Calculated properties

compound, symmetry, system, theory, remark, result, experiment
MnCoNi6, P4/mmm, +4.5% biaxial strain in the (001) plane, MACE-MPA-0 (machine-learned potential), -, volume 11.6 Å³ per atom, -
Fe₃InO₆, #146, +2% biaxial strain in the (0001) plane, PBEsol, -, maximum local spin moment 3.781 μ_B; average in-plane stress (σ_xx + σ_yy)/2 (tensile > 0) 6.513 GPa, -
SrFe2B2O7, R32, -, PBE+U, -, length of lattice vector a 5.074 Å; length of lattice vector c 25.27 Å, -
In₃NiPd, #156, +1.5% uniaxial strain along [11-20], MACE-MPA-0 (machine-learned potential), -, "energy difference ΔE with respect to the unstrained lattice 1.263 meV atom⁻¹; uniaxial stress (+ tensile, − compressive) 1.389 GPa", -
Zn₂SeTe, #6, -0.75% biaxial strain in the (001) plane, r2SCAN, -, maximum first-shell bond length around tellurium 2.641 Å; out-of-plane strain normal to (001) 0.426 %, -
TiSrO₃, #38, -, PBE, -, formation energy -3.16 eV/atom, TiSrO3 (Pm-3m): formation enthalpy = -398.9 kcal/mol
AlGa3N2P2, P3m1, +0.8% biaxial strain in the (0001) plane, PET-OMat-S (machine-learned potential), -, volume 16.2 Å³ per atom, -
LiFeO2, R3m, -, PBEsol, not the ground state, net magnetic moment μ 1.16 μB/atom, -